Calculated properties

When thermal ALD of Ni on Ni(111) from NiCl2, then (CH3)3CNH2 (doses: 10 Pa for 2 s then 100 Pa for 10 s, with 5 s purges) is calculated with a mean-field microkinetic model on optB88-vdW//rev-vdW-DF2 (worse than guessing on published processes) (remark: this model missed its lab check; growth may be false or begin too cold, as the functionals may put it too far downhill; unlimited, CVD-like growth from an endless supply of gas, with solid C favoured; not yet steady), the net Ni growth per cycle (400 °C) is 0.92 atoms/nm².
When thermal ALD of NiSi on Ni/Si-terminated NiSi(010) (axes b < a < c) from Ni(EtCp)2, then SiH4, then H2 (doses: 10 Pa for 2 s then 100 Pa for 10 s then 100 Pa for 10 s, with 5 s purges) is calculated with a mean-field microkinetic model on rev-vdW-DF2 (worse than guessing on published processes) (remark: this model missed its lab check; growth from the precursor alone may be false; the model has no sink for the precursor's carbon, so any that stays limits growth; self-limited growth, off the film's composition, with solid SiC favoured), the net Ni growth per cycle (400 °C) is 0.26 atoms/nm² and the net Si growth per cycle (400 °C) is 0.52 atoms/nm².